Calculated properties

RuCl2(CO)3 adsorbed on Si-precovered Ru(0001) with 12.6 Si atoms per nm² (lateral cell area: 1.59 nm²) was studied in r2SCAN+rVV10//rev-vdW-DF2 (remark: the same calculation in rev-vdW-DF2 missed its lab check on clean surfaces; the surface itself rearranges; an adsorbed state may be short-lived; it may split as it lands; the layer has a lower arrangement that the search missed; the search may have missed a lower arrangement of the layer; the clean surface's cell may differ in width), where its change in adsorption energy from the clean surface (positive if weaker) equals 1.67 eV.
RhCl3 on Rh(111) with 9.9 preadsorbed CO per nm² (lateral cell area: 1.01 nm²) was studied in rev-vdW-DF2 (remark: this method missed its lab check on clean surfaces; an adsorbed state may be short-lived; it may split as it lands), where its change in adsorption energy from the clean surface (positive if weaker) equals 2.99 eV.
SiH(CH3)3 adsorbed on Br-precovered Mo(110) with 5.3 Br atoms per nm² (lateral cell area: 1.12 nm²) was studied in rev-vdW-DF2 (remark: this method missed its lab check on clean surfaces; the layer rearranges into a higher form than its reference, and a lower one may exist; an adsorbed state may be short-lived; it may split as it lands; it binds differently on the clean surface), where its change in adsorption energy from the clean surface (positive if weaker) equals -0.02 eV.
Within rev-vdW-DF2, Co(iPr-amd)2 adsorbed on Co/Si-terminated CoSi(100) precovered with 2.6 CH3 per nm² (1.56 nm² cell, iPr-amd: N,N'-diisopropylacetamidinate) (remark: this method missed its lab check on clean surfaces; a bond is so stretched that an adsorbate may be little more than its pieces; close to its periodic image, so may depend on the cell's size) is found to have a change in adsorption energy from the clean surface (positive if weaker) of 1.07 eV.
SiH3CH3 adsorbed on the Si-terminated C54-TiSi2(111) surface precovered with 8.8 Si atoms/nm² (lateral cell area: 1.36 nm²) was studied in RPBE//rev-vdW-DF2 (remark: the same calculation in rev-vdW-DF2 missed its lab check on clean surfaces; it binds differently on the clean surface), where its change in adsorption energy from the clean surface (positive if weaker) equals -0.02 eV.
Within optB88-vdW//rev-vdW-DF2, C2H5 adsorbed on Ir(111) precovered with 2.5 Me-amd per nm² (1.61 nm² cell, Me-amd: N,N'-dimethylacetamidinate) (remark: the same calculation in rev-vdW-DF2 missed its lab check on clean surfaces; the clean surface's cell may differ in width) is found to have a change in adsorption energy from the clean surface (positive if weaker) of -0.02 eV.
Within r2SCAN+rVV10//rev-vdW-DF2, Si2Cl6 adsorbate on Ni/Si-terminated NiSi(111) with a preadsorbed iPr-dad density of 0.6 nm⁻² (1.54 nm² cell, iPr-dad: 1,4-diisopropyl-1,4-diazabutadiene) (remark: the same calculation in rev-vdW-DF2 missed its lab check on clean surfaces; the clean surface's cell may differ in width) is found to have a change in adsorption energy from the clean surface (positive if weaker) of -0.10 eV.